Task: estimate the RPBE//rev-vdW-DF2 result for the reaction Ru(acac)3* → Ru(acac)2* + acac* on Ru(0001) precovered with 3.8 NH per nm² (1.59 nm² cell, acac: acetylacetonate) (remark: the barrier may be too high, as the path starts above the reactants' lowest state; DFT didn't follow the whole path; the reactant is unbound in this method, so this means little).
Answer: energy barrier for the surface reaction from the adsorbed initial state 0.57 eV

Q: What does r²SCAN on HSE06 geometries give for a P_Ga center in zinc-blende gallium arsenide (F-43m, No. 216) (charge +1, spin 1/2, about C3v symmetry, nucleus: As with 4 Ga at 2.45 to 2.47 Å, 4.0 Å from the atom with the most spin, mean of 3 alike) (remark: rough, as it's sensitive to the k-mesh; the isotropic part lacks core polarization; in a test radical the isotropic part was over 25% off the all-electron value)?
A: The isotropic hyperfine coupling to arsenic-75 is 12.6 MHz and the ⁷⁵As anisotropic hyperfine constant b (A∥ = a + 2b) is 2.58 MHz.

Q: What does B2GP-PLYP-D3(BJ)//ωB97X-D3(BJ) give for the gas-phase dissociative electron attachment e⁻ + TiClBr → TiCl + Br⁻ (remark: not checked against measurements)?
A: The E_th (thermochemical, 0 K) is 1.20 eV.

Task: estimate the PBE0-D3(BJ) result for gaseous SbCl2(SMe).
Answer: molecular dipole 1.29 D, HOMO level -7.47 eV, calculated HOMO-LUMO energy gap 5.62 eV, ZPE 108.9 kJ/mol, absolute entropy at 298 K (standard state) 388 J/(mol K) and harmonic wavenumber of the strongest infrared band 347 cm^-1

Q: What does r²SCAN+rVV10//rev-vdW-DF2 give for Al(N(CH3)2)(CH3)2* → Al(CH3)2* + N(CH3)2* on Al3Sc(111) (mixed Al/Sc termination) (remark: the same calculation in rev-vdW-DF2 missed its lab check)?
A: The energy barrier for the surface reaction from the adsorbed initial state is 0.63 eV and the energy of the activated complex relative to the reactant in the gas phase is -1.14 eV.

Task: estimate the r²SCAN+rVV10 result for dicobalt hexacarbonyl tert-butylacetylene adsorbed on β-Si3N4(0001) with 6.0 NH2 and 6.0 NH per nm² (0.67 intact molecules per nm²).
Answer: net atoms-in-molecules (Bader) charge on the adsorbate -0.04 e and vacuum energy level shift on adsorption 0.30 eV

Q: What does PBEsol + Landauer transport give for the hcp Ru(0001) / 4 atomic planes of bcc Mo(110) / hcp Ru(0001) junction (stack listed bottom to top, 15:14:15 surface unit cells, maximum strain 1.8%, twist between close-packed rows of successive crystals 11° then 11°) (remark: the same calculation in r2SCAN missed its lab check on sharp joins of pure metals; an idealized interface)?
A: The specific resistance is 1.33 fΩ m², the average electron reflection coefficient is 68.7 % and the G/A (Landauer) is 0.5182 ×10¹⁵ S/m².

Task: estimate the r²SCAN-D4//ωB97X-D3(BJ) result for the gas-phase ion-pair formation e⁻ + SiCl2(thf) → SiCl(thf)⁺ + Cl⁻ + e⁻ (thf: tetrahydrofuran) (remark: not checked against measurements).
Answer: E_th (thermochemical, 0 K) 6.54 eV